Simulation summary

CsRb<sub>3</sub>K<sub>2</sub>Tl<sub>2</sub>Te<sub>4</sub> in Pm | HSE | mean distance from the K site to its 3 nearest neighbours 3.541 Å